Simulation summary

Ac3I2O10 (I4/mmm) was studied in r2SCAN meta-GGA, where its main component Vzz of the EFG tensor at I equals -36.1 ×10²¹ V/m², its asymmetry parameter of the electric field gradient at I equals 0.00, its I NQCC (absolute value) equals 601 MHz and its highest nuclear quadrupole resonance frequency of iodine equals 180 MHz.
monoclinic CdRbS3Sc (P21/m) was studied in r²SCAN+rVV10, where its main component Vzz of the EFG tensor at Sc equals 1.59 ×10²¹ V/m², its asymmetry parameter of the electric field gradient at Sc equals 0.85, its Sc NQCC (absolute value) equals 8.48 MHz and its highest nuclear quadrupole resonance frequency of scandium equals 1.68 MHz.
trigonal CaCo2Ge2Mg (P-3m1) was studied in r2SCAN meta-GGA, where its main component Vzz of the EFG tensor at Ge equals 2.82 ×10²¹ V/m², its asymmetry parameter of the electric field gradient at Ge equals 0.28, its Ge NQCC (absolute value) equals 13.3 MHz and its highest nuclear quadrupole resonance frequency of germanium equals 2.21 MHz.
Within r2SCAN meta-GGA, Zr2IrAu (P4/mmm) is found to have a main component Vzz of the EFG tensor at Zr of -0.69 ×10²¹ V/m², an asymmetry parameter of the electric field gradient at Zr of 0.00, a Zr NQCC (absolute value) of 2.92 MHz and a highest nuclear quadrupole resonance frequency of zirconium of 0.877 MHz.